Simulation summary

Calculations on lithium replacing gallium paired with silicon replacing gallium (Li_Ga–Si_Ga) in beta-gallium sesquioxide (defect charge -1, Ga_4c and Ga_6c sites, C1 point symmetry) with r²SCAN yield a mean Si–O distance (defect Si to 4 O neighbours) of 1.647 Å and a net integrated spin magnetization of 0 Bohr magnetons.
With RPBE at r2SCAN's lattice, we obtain for aluminum replacing hafnium paired with silicon replacing hafnium (Al_Hf–Si_Hf) in ordered Hf0.5Zr0.5O2 (Pc, #7) (orthorhombic (polar), alternately stacked (001) planes of Hf and Zr, defect charge -1, C1 point symmetry) a mean Si–O distance (defect Si to 4 O neighbours) of 1.672 Å.